We ran r²SCAN+rVV10 on a neutral vacancy on the Te sublattice in silver copper indium telluride (AgCu3In4Te8) [P1] (Te-rich conditions) and found that its formation energy is 2.08 eV.
We ran DFT-r2SCAN on a neutral vacancy on the N sublattice in calcium hafnium nitride (CaHfN2) [R-3m] (N-rich conditions) and found that its formation energy is 3.61 eV.
When a neutral vacancy on the O sublattice in calcium hafnium oxide (Ca6HfO8) [Fm-3m] (O-rich conditions) is calculated with DFT-r2SCAN, the formation energy is 7.20 eV.
When a neutral vacancy on the Te sublattice in thallium lead telluride (Tl2Pb2Te3) [C2/c] (Te-rich conditions) is calculated with r²SCAN+rVV10, the formation energy is 2.04 eV.
When a neutral vacancy on the N sublattice in strontium calcium nitride (SrCaN) [R3m] (N-rich conditions) is calculated with DFT-r2SCAN, the formation energy is 2.55 eV.
When a neutral vacancy on the O sublattice in magnesium nickel oxide (MgNi3O4) [Pm-3m] (O-rich conditions) is calculated with r²SCAN+U, the formation energy is 4.61 eV.
We ran DFT-r2SCAN on a neutral Ga vacancy in Ga8As7P [F-43m] (Ga-rich) and found that its formation energy is 3.70 eV.
We ran DFT-r2SCAN on a neutral vacancy on the Y sublattice in yttrium platinum germanide (Y2PtGe) [P21/m] (Y-rich conditions) and found that its formation energy is 4.12 eV.
When a neutral vacancy on the Ag sublattice in barium silver tin sulfide (BaAg2SnS4) [I222] (Ag-rich conditions) is calculated with DFT-r2SCAN, the formation energy is 0.21 eV.
When a neutral vacancy on the Mg sublattice in Mg3Bi2 (magnesium bismuthide) [Ia-3] (Mg-rich conditions) is calculated with DFT-r2SCAN, the formation energy is 2.19 eV.
When a neutral vacancy on the Zn sublattice in gadolinium zinc germanide (GdZnGe) [P63/mmc] (Zn-rich conditions) is calculated with DFT-r2SCAN, the formation energy is 0.99 eV.
We ran DFT-r2SCAN on a neutral vacancy on the Se sublattice in LiAsSe2 [Cc] (Se-rich conditions) and found that its formation energy is 1.08 eV.
When a neutral vacancy on the O sublattice in MgMnSiO4 (magnesium manganese silicate) [Pnma] (O-rich conditions) is calculated with r²SCAN+U, the formation energy is 6.11 eV.
When a neutral vacancy on the O sublattice in rubidium vanadium oxide (Rb3V5O14) [P31m] (O-rich conditions) is calculated with DFT-r2SCAN, the formation energy is 2.66 eV.
We ran DFT-r2SCAN on a neutral vacancy on the N sublattice in strontium vanadium nitride (Sr2VN3) [C2/c] (N-rich conditions) and found that its formation energy is 3.34 eV.
We ran DFT-r2SCAN on a neutral vacancy on the Mn sublattice in Mn-Fe-Al compound MnFe3Al2 [Cmmm] (Mn-rich conditions) and found that its formation energy is 1.69 eV.
When a neutral vacancy on the O sublattice in indium gallium oxide (InGa7O12) [P-1] (O-rich conditions) is calculated with DFT-r2SCAN, the formation energy is 4.34 eV.
We ran DFT-r2SCAN on a neutral vacancy on the Se sublattice in Tl2SiSe3 [P-1] (Se-rich conditions) and found that its formation energy is 1.94 eV.
We ran DFT-r2SCAN on a neutral N vacancy in Hf4NbN4 [I4/m] (N-rich) and found that its formation energy is 3.82 eV.
When a neutral vacancy on the C sublattice in vanadium rhodium carbide (V2RhC) [P63/mmc] (C-rich conditions) is calculated with DFT-r2SCAN, the formation energy is 2.21 eV.
When a neutral vacancy on the N sublattice in scandium nitride (Sc2N) [P-3m1] (N-rich conditions) is calculated with DFT-r2SCAN, the formation energy is 4.77 eV.
We ran DFT-HSE06 on a neutral O vacancy in NaSmGeO4 [Pnma] (O-rich) and found that its formation energy is 3.88 eV.
We ran DFT-r2SCAN on a neutral vacancy on the N sublattice in scandium titanium nitride (Sc4TiN5) [I4/mmm] (N-rich conditions) and found that its formation energy is 3.24 eV.
When a neutral vacancy on the Te sublattice in CuAlTe2 (copper aluminum ditelluride) [I-42d] (Te-rich conditions) is calculated with r²SCAN+rVV10, the formation energy is 3.23 eV.
When a neutral vacancy on the Sc sublattice in Sc-Ag-Al compound Sc2AgAl [P4/mmm] (Sc-rich conditions) is calculated with DFT-r2SCAN, the formation energy is 1.98 eV.
We ran DFT-r2SCAN on a neutral vacancy on the Bi sublattice in bismuth indium sulfide (BiInS2) [P21/m] (Bi-rich conditions) and found that its formation energy is 0.73 eV.
We ran DFT-r2SCAN on a neutral vacancy on the N sublattice in gallium aluminum nitride (GaAl2N3) [Cmc21] (N-rich conditions) and found that its formation energy is 5.18 eV.
We ran DFT-r2SCAN on a neutral vacancy on the N sublattice in niobium nitride (Nb2N3) [Pnma] (N-rich conditions) and found that its formation energy is 0.68 eV.
We ran DFT-r2SCAN on a neutral vacancy on the Sb sublattice in rhodium tin antimonide (Rh4SnSb3) [Pm] (Sb-rich conditions) and found that its formation energy is 2.73 eV.
We ran DFT-r2SCAN on a neutral vacancy on the In sublattice in Cu2In2SeS3 [C2] (In-rich conditions) and found that its formation energy is 2.91 eV.
When a neutral O vacancy in Cr2UO6 [P-31m] (O-rich) is calculated with r²SCAN+U, the formation energy is 3.97 eV.
We ran DFT-r2SCAN on a neutral vacancy on the Te sublattice in K2SiTe5 [I4/mcm] (Te-rich conditions) and found that its formation energy is 0.52 eV.